First-principles data

GGA-PBEsol predicts that supported Nb_4 cluster on bare β-phase Si$_{3}$N$_{4}$(0001) (lowest-energy structure found, unreacted with the surface) (remark: the same calculation in r2SCAN+rVV10 missed its lab check; an atom lies within the surface; rests on an intact structure that is metastable against reacting with the surface; the surface is metastable, as it has a lower form) has an energy gain per atom on clustering of isolated adatoms (positive if clustering is favorable) of -0.14 eV and an E_(N−1) + E$_{1}$ − E$_{N}$ (adsorbed clusters and isolated adatom) of 0.65 eV.
HSE06+D3(BJ)//r2SCAN+rVV10 predicts that a 6-atom Sn nanocluster on a single-layer 1T-HfS$_{2}$ nanosheet (lowest-energy structure found, unreacted with the surface) (remark: the same calculation in r2SCAN+rVV10 missed its lab check; the program warned about an electronic state) has an energy gain per atom on clustering of isolated adatoms (positive if clustering is favorable) of 0.91 eV.
r2SCAN+rVV10 gives Pd 3-atom cluster supported on TiN(111) with a complete F layer occupying the next layer of N sites (lowest-energy structure found, unreacted with the surface) (remark: this method missed its lab check; rests on an intact structure that is metastable against reacting with the surface; an idealized termination) an energy gain per atom on clustering of isolated adatoms (positive if clustering is favorable) of 0.61 eV, an E_(N−1) + E$_{1}$ − E$_{N}$ (adsorbed clusters and isolated adatom) of 1.97 eV and a per-atom atomization energy of the supported cluster, to free atoms and the bare surface of 1.72 eV.
GGA-PBEsol predicts that a 5-atom Nb cluster on Ru(0001), with a full layer of H in fcc hollows (lowest form found, unreacted with the surface) (remark: the same calculation in r2SCAN+rVV10 missed its lab check; a larger cell may hold a lower, longer shape; rests on an intact structure that is metastable against reacting with the surface) has an energy gain per atom on clustering of isolated adatoms (positive if clustering is favorable) of 0.21 eV, an E_(N−1) + E$_{1}$ − E$_{N}$ (adsorbed clusters and isolated adatom) of 0.78 eV, an energy per atom above the bulk-metal reference of 1.40 eV and a fragmentation energy into adsorbed clusters of 3 and 2 atoms of 1.45 eV.
GGA-PBEsol predicts that a 6-atom Sn cluster on monolayer h-BN (lowest form found, unreacted with the surface) (remark: the same calculation in r2SCAN+rVV10 missed its lab check) has an energy gain per atom on clustering of isolated adatoms (positive if clustering is favorable) of 2.44 eV, an E_(N−1) + E$_{1}$ − E$_{N}$ (adsorbed clusters and isolated adatom) of 3.39 eV, a fragmentation energy into adsorbed clusters of 4 and 2 atoms of 4.29 eV and a fragmentation energy into adsorbed clusters of 3 and 3 atoms of 4.99 eV.
rev-vdW-DF2 gives a 4-atom Ag cluster on bare Ge(100), with buckled dimers (p(2×2)) (lowest form found, unreacted with the surface) (remark: the same calculation in r2SCAN+rVV10 missed its lab check; may include a change of the surface itself) an energy gain per atom on clustering of isolated adatoms (positive if clustering is favorable) of 0.22 eV.
rev-vdW-DF2 gives iron cluster (n = 5) on a bare MgO(100) substrate (lowest-energy structure found, unreacted with the surface) (remark: the same calculation in r2SCAN+rVV10 missed its lab check) an energy gain per atom on clustering of isolated adatoms (positive if clustering is favorable) of 1.53 eV, an energy per atom above the bulk-metal reference of 2.06 eV, a per-atom atomization energy of the supported cluster, to free atoms and the bare surface of 2.97 eV and a fragmentation energy into adsorbed clusters of 3 and 2 atoms of 3.05 eV.
r2SCAN+rVV10 predicts that a 2-atom Ni cluster on monolayer 1T-PtSe2 (lowest form found, unreacted with the surface) (remark: this method missed its lab check; rests on an intact structure that is metastable against reacting with the surface) has an energy gain per atom on clustering of isolated adatoms (positive if clustering is favorable) of 0.02 eV, an E_(N−1) + E$_{1}$ − E$_{N}$ (adsorbed clusters and isolated adatom) of 0.05 eV, an energy per atom above the bulk-metal reference of 2.11 eV and a per-atom atomization energy of the supported cluster, to free atoms and the bare surface of 2.73 eV.
rev-vdW-DF2 gives Zn_5 cluster on monolayer MoTe$_{2}$ (lowest-energy structure found, unreacted with the surface) (remark: the same calculation in r2SCAN+rVV10 missed its lab check) an energy gain per atom on clustering of isolated adatoms (positive if clustering is favorable) of 0.18 eV, an E_(N−1) + E$_{1}$ − E$_{N}$ (adsorbed clusters and isolated adatom) of 0.31 eV, an energy per atom above the bulk-metal reference of 0.77 eV, a per-atom atomization energy of the supported cluster, to free atoms and the bare surface of 0.34 eV and a fragmentation energy into adsorbed clusters of 3 and 2 atoms of 0.37 eV.
GGA-PBEsol predicts that a 6-atom Au cluster on bare InP(110) (lowest form found, unreacted with the surface) (remark: the same calculation in r2SCAN+rVV10 missed its lab check; rests on an intact structure that is metastable against reacting with the surface; the program warned about an electronic state; the flat form isn't level) has an energy gain per atom on clustering of isolated adatoms (positive if clustering is favorable) of 0.68 eV.
r2SCAN+rVV10 predicts that niobium cluster (n = 5) on a bare RuAl(110) substrate (lowest-energy structure found, unreacted with the surface) (remark: this method missed its lab check; the program warned about an electronic state; the slab's magnetism may be an artefact) has an energy gain per atom on clustering of isolated adatoms (positive if clustering is favorable) of 0.04 eV, an E_(N−1) + E$_{1}$ − E$_{N}$ (adsorbed clusters and isolated adatom) of 0.33 eV, an energy per atom above the bulk-metal reference of 0.39 eV, a per-atom atomization energy of the supported cluster, to free atoms and the bare surface of 6.37 eV and a fragmentation energy into adsorbed clusters of 3 and 2 atoms of 0.96 eV.
rev-vdW-DF2 gives a 3-atom Mg nanocluster on a single-layer 1T-SnS$_{2}$ nanosheet (lowest-energy configuration found, surface reaction allowed) (remark: the same calculation in r2SCAN+rVV10 missed its lab check; it reacts with the surface, and a lower structure may well be missing) an energy gain per atom on clustering of isolated adatoms (positive if clustering is favorable) of 0.57 eV, an energy per atom above the bulk-metal reference of -1.42 eV and a per-atom atomization energy of the supported cluster, to free atoms and the bare surface of 2.79 eV.
HSE06+D3(BJ)//r2SCAN+rVV10 gives a 6-atom Mg cluster on hydroxylated α-Al2O3(0001), with 15.3 bridging OH per nm² (lowest form found, unreacted with the surface) (remark: the same calculation in r2SCAN+rVV10 missed its lab check) an energy gain per atom on clustering of isolated adatoms (positive if clustering is favorable) of 0.25 eV, a per-atom atomization energy of the supported cluster, to free atoms and the bare surface of 0.84 eV and a fragmentation energy into adsorbed clusters of 4 and 2 atoms of 0.32 eV.
HSE06+D3(BJ)//r2SCAN+rVV10 predicts that Ag_2 adsorbed on TMS-functionalized α-cristobalite SiO$_{2}$(101) (2.4 O-TMS and 2.4 OH groups per nm²) (lowest-energy structure found, unreacted with the surface) (remark: the same calculation in r2SCAN+rVV10 missed its lab check; an atom lies within the surface) has an energy gain per atom on clustering of isolated adatoms (positive if clustering is favorable) of 0.77 eV, an E_(N−1) + E$_{1}$ − E$_{N}$ (adsorbed clusters and isolated adatom) of 1.54 eV and a per-atom atomization energy of the supported cluster, to free atoms and the bare surface of 1.24 eV.
GGA-PBEsol predicts that Co_5 on a bare (110)-oriented rutile TiO$_{2}$ substrate (lowest-energy structure found, unreacted with the surface) (remark: the same calculation in r2SCAN+rVV10 missed its lab check; an atom lies within the surface; includes the cost of raising sunken adatoms to the surface; depends on the slab's thickness) has an energy gain per atom on clustering of isolated adatoms (positive if clustering is favorable) of 0.01 eV and an E_(N−1) + E$_{1}$ − E$_{N}$ (adsorbed clusters and isolated adatom) of 0.81 eV.
HSE06+D3(BJ)//r2SCAN+rVV10 predicts that 2-atom Fe cluster on H-covered Si(100)-(2×1), each dimer atom bearing one H (lowest-energy configuration found, surface reaction allowed) (remark: the same calculation in r2SCAN+rVV10 missed its lab check; an atom lies within the surface; the lowest form lies wholly beneath the top layer; it reacts with the surface, and a lower structure may well be missing) has an energy gain per atom on clustering of isolated adatoms (positive if clustering is favorable) of 0.12 eV and a per-atom atomization energy of the supported cluster, to free atoms and the bare surface of 2.24 eV.